First-principles data

CdCN2 (R-3m), Ge substituting for N, 6.25% Ge
functional: SOGGA11-X
calculated widest DOS gap near the Fermi level EF: 1.597 eV
calculated energy gap between occupied and unoccupied states: 0.000 eV
total spin moment ms of the cell: 1 μ_B
largest local magnetic moment (spin contribution): 0.288 μ_B

NbCuAl2 intermetallic (P4/mmm)
functional: optB88-vdW
DOS near EF (about ±0.4 eV): 0.284 states/eV per atom

Pb3Cd3S5Se (P1)
functional: HSE
calculated widest DOS gap near the Fermi level EF: 1.553 eV
calculated energy gap between occupied and unoccupied states: 1.553 eV

MnPt2Cu6 intermetallic (C2/m)
functional: SevenNet-0 (machine-learned potential)
remark: not the ground state
wavenumber of the lowest-lying optical phonon at the Brillouin zone centre (negative if imaginary): 82.08 cm^-1

L12-ordered Au3Cu, Fe substituting for Cu, on 1 of 8 sublattice sites
functional: GGA-PBEsol
substitutional energy: 0.88 eV

PbSnSSe (R3m), (11-20) surface, 10.5 Å film
functional: DFT-LDA
remark: doubtful: the cells may differ in a second way, such as a distortion that only some of them made, so their differences needn't come from the stated change
ionization potential (IP): 4.62 eV

SrBiAsO5 (P-1)
functional: TPSSh
calculated widest DOS gap near the Fermi level EF: 4.287 eV
calculated energy gap between occupied and unoccupied states: 4.287 eV

NbPt2 (Immm), Bi substituting for Nb, 1 in 9
functional: GGA-PBEsol
substitutional energy: 3.19 eV